Calculations on Zr2NO (R-3m) (at 10 GPa) with RPBE yield an average DOS within approximately ±0.2 eV of the Fermi level of 0.375 states/eV per atom and an avg. Fermi velocity v_F of 7.643 10⁵ m/s.
With r²SCAN, we obtain for CoNi4Al5 (No. 123) (uniaxial [100] strain of -0.5%) an average DOS within approximately ±0.2 eV of the Fermi level of 0.440 states/eV per atom.